Calculations on Ta(HI)NI2* dissociation into TaNI2* + HI* on the nitrogen-terminated (10-11) surface of ε-TaN with rev-vdW-DF2 (remark: the saddle is mainly another motion than the bond's breaking; further bonds break past the saddle) yield a Ta-I distance in the transition state (breaking bond) of 3.23 Å, a magnitude of the transition state's imaginary frequency (rigid slab) of 32 cm-1, a net Bader charge on the adsorbate in the transition state of -0.69 e and a zero-point correction to the forward barrier of -0.01 eV.